DFT results

| Crystal | Space group | System | Method | Density-of-states mass of the holes in HSE06 [mₑ] |
|---|---|---|---|---|
| pyrite-type CdS2 | - | carriers: holes | HSE06 with spin-orbit coupling where it matters, at 300 K | 1.45 |
| CuRhSnS4 | No. 74 | - | HSE06 with spin-orbit coupling where it matters, at 300 K | 1.97 |
| Cu2SiTe3 | No. 9 | - | HSE06 with spin-orbit coupling where it matters, at 300 K | 0.32 |
| CuIn2AsS2 | No. 119 | - | HSE06 with spin-orbit coupling where it matters, at 300 K | 1.23 |
| Cu2InAlTe2Se2 | C2 | - | HSE06 with spin-orbit coupling where it matters, at 300 K | 0.40 |
| Cu2ZnSiS4 | Pc | - | HSE06 with spin-orbit coupling where it matters, at 300 K | 1.80 |
| PtGeSe | No. 29 | - | HSE06 with spin-orbit coupling where it matters, at 300 K | 0.61 |
| MgSb2Te4 | No. 166 | - | HSE06 with spin-orbit coupling where it matters, at 300 K | 0.29 |
| Cu2MgSnTe4 | No. 121 | carriers: holes | HSE06 with spin-orbit coupling where it matters, at 300 K | 0.67 |
| zinc-blende germanium carbide | - | - | HSE06 with spin-orbit coupling where it matters, at 300 K | 1.28 |
| In2SbP | I-42d | - | HSE06 with spin-orbit coupling where it matters, at 300 K | 0.33 |
| PtSnS | P213 | - | HSE06 with spin-orbit coupling where it matters, at 300 K | 1.26 |
| ordered In0.5Al0.5Sb | No. 115 | - | HSE06 with spin-orbit coupling where it matters, at 300 K | 0.23 |
| Zn3BeSe4 | No. 121 | - | HSE06 with spin-orbit coupling where it matters, at 300 K | 0.73 |
| yttrium sesquiselenide | No. 206 | carriers: holes | HSE06 with spin-orbit coupling where it matters, at 300 K | 1.38 |
| ZnInAsTe | R3m | - | HSE06 with spin-orbit coupling where it matters, at 300 K | 0.63 |
| stannite-type CuZn2InS4 | - | - | HSE06 with spin-orbit coupling where it matters, at 300 K | 1.64 |
| Zn2InGaO5 | No. 194 | carriers: holes | HSE06 with spin-orbit coupling where it matters, at 300 K | 5.13 |
| Mg2HgZnSe4 | No. 121 | - | HSE06 with spin-orbit coupling where it matters, at 300 K | 1.06 |
| chalcopyrite CuGaTe2 | I-42d | - | HSE06 with spin-orbit coupling where it matters, at 300 K | 0.48 |
| Ag2HgGeSe2S2 | C2 | - | HSE06 with spin-orbit coupling where it matters, at 300 K | 0.85 |
| silicon monotelluride | No. 36 | - | HSE06 with spin-orbit coupling where it matters, at 300 K | 1.25 |
| Cu4CdZnSi2S8 | No. 111 | - | HSE06 with spin-orbit coupling where it matters, at 300 K | 1.40 |
| Cu2Ga2Te3S | No. 5 | - | HSE06 with spin-orbit coupling where it matters, at 300 K | 0.54 |
| YAg3Te3 | R-3 | - | HSE06 with spin-orbit coupling where it matters, at 300 K | 0.29 |
| CaAl2Si2-type BaMg2As2 | P-3m1 | - | HSE06 with spin-orbit coupling where it matters, at 300 K | 0.60 |
| ordered GeTe0.5Se0.5 | No. 166 | - | HSE06 with spin-orbit coupling where it matters, at 300 K | 0.13 |
| AgIn2SbTe2 | I-4m2 | - | HSE06 with spin-orbit coupling where it matters, at 300 K | 0.30 |
| rock-salt PbTe | Fm-3m | - | HSE06 with spin-orbit coupling where it matters, at 300 K | 0.19 |
| stannite-type CuZn2GaS4 | - | - | HSE06 with spin-orbit coupling where it matters, at 300 K | 1.10 |
| CdAlSbSe | R3m | - | HSE06 with spin-orbit coupling where it matters, at 300 K | 0.37 |
| orthorhombic magnesium germanium nitride | - | - | HSE06 with spin-orbit coupling where it matters, at 300 K | 1.52 |